Calculated properties

When the (1 0 0) face of ScHfIr₂ [#139] (4.4 Å film) is calculated with PBEsol, the E_vac − E_F is 4.0 eV.

We ran PBEsol on the (1 1 0) face of MgAu₈Al₂ [#12] (7.7 Å film) and found that its E_vac − E_F is 5.0 eV.

We ran HSE06 on the (112̄0) face of Au₂Sb [#194] (6.2 Å film) and found that its E_vac − E_F is 4.6 eV.

When the (1 1 0) face of VMnRuCo [#216] (8.2 Å film) is calculated with r²SCAN (remark: doubtful), the E_vac − E_F is 4.7 eV.

When the (001) surface of LiLaGe2 [Pnma] (16.2 Å film) is calculated with r²SCAN, the E_vac − E_F is 3.4 eV.

When a sheet of HfSTe [P21/m] (2 layers) is calculated with rev-vdW-DF2, the E_vac − E_F is 5.1 eV.

We ran HSE06 on the (112̄0) face of SrAgIn₂ [#166] (9.3 Å film) and found that its E_vac − E_F is 3.6 eV.

We ran HSE06 on the (0 1 0) face of Ti₆VRh₅ [#65] (19.3 Å film) and found that its E_vac − E_F is 4.4 eV.

We ran HSE06 on the (0001) face of Mg₄IrCu₂ [#166] (21.1 Å film) and found that its E_vac − E_F is 3.4 eV.

When the (0 1 0) face of W₄Ni₃ [#8] (5.3 Å film) is calculated with PBEsol (remark: doubtful: the cells may differ in a second way, such as a distortion that only some of them made, so their differences needn't come from the stated change), the E_vac − E_F is 4.4 eV.

We ran HSE06 on the (1 1 0) face of MgScRhPt [#216] (8.9 Å film) and found that its E_vac − E_F is 4.1 eV.

When the (1 0 0) face of LaPdSn₂ [#63] (4.5 Å film) is calculated with r²SCAN, the E_vac − E_F is 3.8 eV.

We ran r2SCAN+rVV10+SOC on the (1 1 0) face of TaW₅Mo₄ [#123] (4.5 Å film) and found that its E_vac − E_F is 4.7 eV.

When the (110) surface of AgAuSn [F-43m] (13.6 Å film) is calculated with HSE06, the E_vac − E_F is 4.4 eV.

When the (100) surface of LaRuSn3 [I4mm] (7.1 Å film) is calculated with optPBE-vdW, the E_vac − E_F is 4.2 eV.

When the (10-10) surface of Sc3Pt2Ag3 [P-62m] (12.5 Å film) is calculated with SG4, the E_vac − E_F is 3.5 eV.

We ran LDA on the (101) surface of CaNi4Sn2 [I4/mcm] (8.1 Å film) and found that its E_vac − E_F is 4.1 eV.

We ran HSE06 on the (1 0 0) face of Pd₃Se [#82] (12.6 Å film) (remark: doubtful: the cells may differ in a second way, such as a distortion that only some of them made, so their differences needn't come from the stated change) and found that its E_vac − E_F is 5.2 eV.

When the (001) surface of TiPd4Ni3Ge4 [P-42m] (6.4 Å film) is calculated with r²SCAN, the E_vac − E_F is 4.6 eV.

We ran PBEsol on the (1 0 0) face of CaAuInGa [#12] (5.2 Å film) and found that its E_vac − E_F is 3.3 eV.

We ran r2SCAN+SOC on the (1 0 0) face of LaPtAuAl₂ [#129] (4.4 Å film) and found that its E_vac − E_F is 3.3 eV.

We ran HSE12s on the (1 0 0) face of SrAuIn [#62] (15.3 Å film) and found that its E_vac − E_F is 3.8 eV.

We ran HSE06 on V substituting for Ta in a sheet of Hf2TaS3Se3 (25% V) and found that its E_vac − E_F is 5.1 eV.

We ran r²SCAN on the (0 1 0) face of Ta₄Ga₂N [#55] (14.7 Å film) and found that its E_vac − E_F is 4.4 eV.